Computed values

| Crystal | Space group | Case | Method | Remark | Surface energy [J/m²] |
|---|---|---|---|---|---|
| Nb2S5 | #150 | (0001) slab | r2SCAN+D4 | perhaps lowered by a distortion | 0.10 |
| Mn4Ni5Al3 | P3m1 | (11-20) surface | DFT (r2SCAN) | - | 1.80 |
| AlAuCd2S4 | #121 | (0 0 1) slab | DFT (r2SCAN) | - | 0.47 |
| Y2La3Ge3 | #193 | (0001) slab | DFT (r2SCAN) | - | 0.92 |
| AlCo3O6 | #146 | (0001) slab, non-spin-polarized | DFT (r2SCAN) | may be polar | 2.28 |
| SiTeSe | #9 | (0 2 1) slab | r2SCAN+rVV10 | - | 0.57 |
| Ga2Rh4HfLi | #123 | (1 0 0) slab | DFT (r2SCAN) | - | 1.90 |
| Ga4CuLi3Si8O24 | #1 | (1 0 0) slab | DFT (r2SCAN) | - | 1.04 |
| CdCu2GeTe2S2 | #5 | (0 0 1) slab | DFT (r2SCAN) | - | 0.40 |
| Pt2Ir2Rb2GeSiAs2 | #5 | (0 1 0) slab | DFT (PBEsol) | - | 0.33 |
| ZrIn26 | I4/mmm | (301) surface | DFT (PBEsol) | - | 0.51 |
| Al6TiSc2 | #141 | (0 0 1) slab | DFT (r2SCAN) | - | 1.56 |
| Ni2BaP4 | #66 | (0 0 1) slab, non-spin-polarized | DFT (r2SCAN) | - | 0.63 |
| Mo7HfN12 | #8 | (1 3 0) slab | DFT (PBEsol) | - | 2.08 |
| Al2BeSiN4 | #82 | (1 0 2) slab | DFT (r2SCAN) | - | 2.59 |
| Zr2Se | #58 | (3 1 0) slab | DFT (r2SCAN) | - | 1.36 |
| SnRh2As | #4 | (1 0 -2) slab | r2SCAN+rVV10 | - | 0.97 |
| CoFe3Si4 | #146 | (0001) slab | DFT (r2SCAN) | - | 2.28 |
| HfAl4Sc3La8O24 | #83 | (1 1 0) slab | DFT (r2SCAN) | - | 1.22 |
| Co5SiB2 | #140 | (1 1 4) slab | DFT (r2SCAN) | - | 2.44 |
| SnPt2Hf2Ge | #115 | (1 1 0) slab | r2SCAN+rVV10 | - | 2.25 |
| PtMnSi | #62 | (1 0 0) slab | DFT (r2SCAN) | - | 1.28 |
| Nb2BaO6 | #55 | (1 2 0) slab | DFT (r2SCAN) | - | 0.79 |
| ThFe5 | P6/mmm | (11-20) surface | DFT (r2SCAN) | - | 2.01 |